According to r2SCAN molecular dynamics, the recoil ejection of Si2HF3 from the surface of hydrogen-terminated silicon (111) surface (one H per topmost atom) after uptake of 2.6 HF per square nanometer (kick along the outward normal to the group Si2HF3 as a whole, which has 2 Si-Si bonds to the surface and whose Si lies 2.96 Å below the highest atom, 1.15 nm² cell at 0 K) (remark: not checked against measurements; it's so stretched that it may come apart) has an outward E_kin of Si2HF3 after escape (estimate for 15.97 eV recoil) of 7.05 eV.